DFT (r2SCAN) predicts that TiCo6Al (P4/mmm) has a volume of 11.5 Å³/atom.
DFT (r2SCAN) gives CaSn(PO4)2 (C2/c) a field gradient Vzz (Ca) of -3.14 ×10²¹ V/m², a field gradient's asymmetry (Ca) of 0.69, a quadrupole coupling size (Ca) of 3.10 MHz, a highest NQR line (Ca) of 0.631 MHz, a field gradient Vzz (Sn) of -7.17 ×10²¹ V/m² and a field gradient's asymmetry (Sn) of 0.57.
r²SCAN + SOC gives monazite-type SrSeO4 a valence spin splitting of 0.00 meV, a valence spin splitting coefficient α of 0.00 eV Å, a conduction spin splitting of 0.00 meV and a conduction spin splitting coefficient α of 0.00 eV Å.
r²SCAN+rVV10 predicts that SrPbSnBr6 (P42nm) has a field gradient Vzz (Sn) of -1.83 ×10²¹ V/m² and a field gradient's asymmetry (Sn) of 0.38.